Mo4Ta5 [#164] by r2SCAN -> C_abs/V of a small sphere in water (400–700 nm) 12 μm²/μm³, C_abs/V of a small sphere in water (700–1350 nm) 4.8 μm²/μm³
Ru5Ta2MgB2 [#127] by r2SCAN -> worst-axis resistivity scaling figure of merit ρ_0 × λ 24.3 ×10⁻¹⁶ Ω m²
cobalt ultraphosphate [#14] by r²SCAN+U shifted to the HSE06 gap -> long-wavelength limit of the optical refractive index n_∞ 1.57, high-frequency dielectric constant 2.47, n(589 nm) 1.58, long-wavelength birefringence 0.023, birefringence value (Δn) at λ = 589 nm 0.024, V-number 74
AgCu2MgO10Se2 [#1] by r2SCAN -> bandgap pressure coefficient α_P -16.1 meV/GPa, calculated band-gap deformation potential dE_g/d ln V 0.69 eV, calculated derivative of the smallest direct gap with respect to ln V 0.46 eV, d ln μ/d ln V of the magnetic moment μ 0.17, bulk modulus −V(∂P/∂V) 43.1 GPa
SnRhTb [#189] by r2SCAN -> electronic density of states at the Fermi level N(E_F) 0.67 per eV per atom
Au2ZrSc [#6] by r2SCAN -> compression modulus 127 GPa
Al2Mg15Ba2 [#166] by r2SCAN -> worst-axis resistivity scaling figure of merit ρ_0 × λ 35.9 ×10⁻¹⁶ Ω m²
MgGa [Cmcm] by r2SCAN -> electronic density of states at the Fermi level N(E_F) 0.29 per eV per atom